Calculated properties

crystal & case & theory & remark & C_Q (e²qQ/h) of ¹⁷O [MHz] & EFG asymmetry parameter η \\
\hline
amorphous indium gallium zinc oxide with an atomic ratio of In:Ga:Zn = 3:1:1 & O atom (neighbours Zn at 1.90 Å (which has 4 O), In at 2.15 Å (5 O), Zn at 2.17 Å (4 O), In at 2.20 Å (5 O); 2.13 Å from the defect) at an O vacancy holding one H (charge +1; as H on metal; the missing O was bonded to 2 In and 2 Zn; nearest metals Zn at 1.5 Å, In at 2.2 Å, In at 2.3 Å, Zn at 2.3 Å and Zn at 3.4 Å) & LAK on r2SCAN geometries & such values missed their lab check; a learned potential made the glass & -1.47 & 0.27 \\